Computed values

| Formula | Method | Remark | Result |
|---|---|---|---|
| dissociation of MoO(HCl)(NH)Cl2* into MoO(NH)Cl2* and HCl* on Mo/N-terminated β-Mo2N(001) | optB88-vdW//rev-vdW-DF2 | this method puts whole depositions too far uphill | energy change of the surface reaction, each species adsorbed on its own -0.08 eV |
| H2O + F → HF + OH reaction with all species adsorbed on Ir(211) | rev-vdW-DF2 | the saddle is mainly another motion than the bond's breaking | O–H distance in the transition state, breaking bond 1.08 angstrom; H-F separation at the saddle point for the nascent bond 1.33 angstrom; abs(ν_imag) at the TS, rigid slab 108 1/cm; q_ads(TS), net Bader charge -0.54 e; ZPVE correction to the forward barrier height -0.03 eV |